Simulation summary

crystal; space group; system; theory; remark; result
HfO₂:La,Ge (P21/c monoclinic), La on 12.5% and Ge on 6.25% of cation sites, compensating vacancies on 3.12% of O sites; -; stress-free, one quasi-random Hf26La4Ge2O62 cell; r2SCAN; "not checked against measurements; the polar phase is strongly distorted; the monoclinic phase is strongly distorted"; energy relative to the polar Pca21 phase -0.2 meV per formula unit
the gas-phase ion-pair formation e⁻ + RuH2(CO)2 → RuH(CO)2⁺ + H⁻ + e⁻; -; -; PBE0-D3(BJ)//ωB97X-D3(BJ); not checked against measurements; thermochemical threshold energy at 0 K 9.67 eV
aqueous equilibrium [Ge(OH)5]⁻ + C6H6O2 ⇌ [Ge(C6H4O2)(OH)3]⁻ + 2 H2O; -; ligand, in any protonation state: catecholate; PBE0-D3(BJ)/SMD//B3LYP-D4 with no outer waters; not checked against measurements, and ωB97M-V/SMD's mean absolute error on binding constants is 8.1 log units; log10 of the equilibrium constant at 25 °C 9.0
a free-standing (-101) film of 8 cation layers cut from monoclinic (P21/c) ZrO2; -; with 3 H2O taken up on each face per 35 Å² cell; r2SCAN+rVV10; not checked against measurements; energy relative to the bulk monoclinic (P21/c) phase and free H2O at 0 K -77.4 meV per cation
Rh; Fm3̄m; Cl–vacancy complex, Cl next to 12 Rh; r2SCAN; rough, from a coarse k-mesh; relaxation volume 4.2 Å³
gas-phase reaction NbF4(OtBu) → NbF4 + OtBu; -; -; ωB97M(2)//PBE0-D3(BJ); not checked against measurements; bond dissociation enthalpy at 298 K 406.6 kJ/mol
the reaction CH* → C* + H* on Si-terminated C49-TiSi2(021) (axes a < c < b); -; -; optB88-vdW//rev-vdW-DF2; not checked against measurements; reaction energy (each species adsorbed separately) 0.15 eV
pair of neutral As and Lu atoms in vacuum; -; lowest electronic state found, relative to the separate atoms; scalar-relativistic PBE0; not checked against measurements; "interaction energy (1.4 Å apart) 30.56 eV; interaction energy (1.5 Å apart) 19.61 eV; interaction energy (1.6 Å apart) 12.24 eV; interaction energy (1.8 Å apart) 3.528 eV; interaction energy (2 Å apart) -0.600 eV; interaction energy (2.2 Å apart) -2.241 eV"
free-standing (112) slab of tetragonal (P42/nmc) HfO₂ with 8 cation layers; -; indexed on a 3.6 × 3.6 × 5.2 Å cell, at -3% biaxial strain, bare; one-shot HSE06 on r2SCAN+rVV10 orbitals and geometries; "not checked against measurements; it may have no barrier to the lower form; only metastable; the k-mesh can miss a band edge"; electron affinity (from the bulk band edge, mean of both faces) 1.64 eV
vacancy-compensated Sr-doped ZrO₂ (monoclinic, P21/c) with 3.12% Sr on cation sites and 1.56% vacancies on O sites; -; clamped to the polar phase's (001) plane at -2% biaxial strain, in its own lowest orientation, one quasi-random Zr31SrO63 cell; r2SCAN+rVV10; -; "effective coordination number of Sr 5.5; mean bond length of Sr 2.389 Å; effective coordination number of Zr 6.5; mean bond length of Zr 2.121 Å; effective coordination number of O 3.3; mean bond length of O 2.122 Å"
cubic Y₂O₃; Ia3̄; vacancy-mediated Al diffusion on the Y sublattice, path: the lowest for long-range travel, charge -3; r2SCAN; not checked against measurements; migration barrier 2.24 eV
CdHf₂; I4/mmm; r2SCAN structure; r2SCAN with spin–orbit coupling; -; "product ρλ of resistivity and mean free path (constant mean free path, along a) 15.9 ×10⁻¹⁶ Ω m²; product ρλ of resistivity and mean free path (constant mean free path, along c) 22.5 ×10⁻¹⁶ Ω m²; product ρλ of resistivity and mean free path (constant mean free path, from the conductivity's mean over directions) 17.6 ×10⁻¹⁶ Ω m²"
2H-WSe₂; -; substitutional La impurity at the W site; r2SCAN+rVV10; the spin is unsure; local moment on the La atom (charge -2, in its PAW sphere) 0.04 μB
polar Pca2_1 Hf₀.₅Zr₀.₅O₂(001) slab between the Ti faces of two TiN(111) electrodes shorted together; -; 8 cation planes thick, ordered alloy, rock-salt TiN strained to fit the film, abrupt single-domain model, polarization counted from cubic fluorite, with 1/2 O removed for each outermost cation at its top interface, polarized toward the top interface, at the interface that the polarization points toward; r2SCAN+rVV10; "not checked against measurements; the film became distorted at an interface; the film reconstructed here"; "areal density of contacts from the film's Hf to the electrode's Ti 12.6 per nm²; shortest length of contacts from the film's Hf to the electrode's Ti 2.89 Å; mean length of contacts from the film's Hf to the electrode's Ti 3.21 Å"
electron-impact cracking of AlCl₂(NCO) gas to AlCl₂⁺ + NCO + 2e⁻; -; -; PBE0-D3(BJ)//ωB97X-D3(BJ); not checked against measurements; thermochemical threshold energy at 0 K 12.97 eV
C/RuSi(110) with mixed Ru/Si termination (CsCl-type); -; 0.97 nm² cell; rev-vdW-DF2; "not checked against measurements; the surface itself rearranges; at best metastable in rev-vdW-DF2"; mean formation energy per adsorbate (14.4 per nm², against CH4(g) and H2(g)) 2.74 eV